We ran PBE on BaCeO2F2 (R3m) (+1% biaxial strain in the (10-10) plane) and found that its energy relative to the unstrained cell is 0.794 meV/atom and its mean in-plane stress, positive in tension is 0.937 GPa.
We ran r2SCAN on BaSrHfZrO6 (F-43m) (-2% biaxial strain in the (001) plane) and found that its energy relative to the unstrained cell is 15.32 meV/atom and its mean in-plane stress, positive in tension is -8.705 GPa.
We ran Stillinger-Weber (force field) on Hg2Cd3S3Se2 (R3m) (-1.5% biaxial strain in the (0001) plane) and found that its energy relative to the unstrained cell is 4.378 meV/atom and its mean in-plane stress, positive in tension is -1.825 GPa.
We ran PET-MAD-S 1.6+D3(BJ) (machine-learned potential) on Al4TeSe2S (P3m1) (+0.75% shear strain between [1-100] and [11-20]) and found that its energy relative to the unstrained cell is 0.103 meV/atom and its shear stress is 0.215 GPa.
When Cu3Te2 (P4mm) (+4.5% biaxial strain in the (001) plane) is calculated with PET-OMat-S (machine-learned potential), the energy relative to the unstrained cell is 19.25 meV/atom and the mean in-plane stress, positive in tension is 3.288 GPa.
We ran EAM (force field) on Ni3PtCo2Fe2 (Pmm2) (-0.8% uniaxial strain along [100]) and found that its energy relative to the unstrained cell is 0.171 meV/atom and its uniaxial stress, positive in tension is -0.565 GPa.
When alpha-Li2O (+3.6% biaxial strain in the (110) plane) is calculated with rigid-ion Morse (force field), the energy relative to the unstrained cell is 13.80 meV/atom and the mean in-plane stress, positive in tension is 7.129 GPa.
We ran PBE+D3(BJ)-ATM+SOC on NaNbO3 (R3m) (+1.5% biaxial strain in the (0001) plane) and found that its energy relative to the unstrained cell is 4.566 meV/atom and its mean in-plane stress, positive in tension is 3.808 GPa.
We ran PET-OMAD-S (machine-learned potential) on Sn2Cd3Ag3 (Pmm2) (+2.25% shear strain between [001] and [100]) (remark: doubtful: it relaxed to a cell whose proportions differ from the given one's by over 8%) and found that its energy relative to the unstrained cell is 0.369 meV/atom and its shear stress is 0.252 GPa.
We ran PBEsol on WMo2Si6 (C222) (-3% biaxial strain in the (001) plane) and found that its energy relative to the unstrained cell is 36.96 meV/atom and its mean in-plane stress, positive in tension is -15.87 GPa.
We ran rev-vdW-DF2 on Ge4SSe3 (Pm) (+1% biaxial strain in the (001) plane) and found that its energy relative to the unstrained cell is 1.192 meV/atom and its mean in-plane stress, positive in tension is 0.922 GPa.
We ran PET-OMAD-S (machine-learned potential) on Sn2Cu5Ag (Pm) (-0.75% uniaxial strain along [100]) and found that its energy relative to the unstrained cell is 0.182 meV/atom and its uniaxial stress, positive in tension is -0.531 GPa.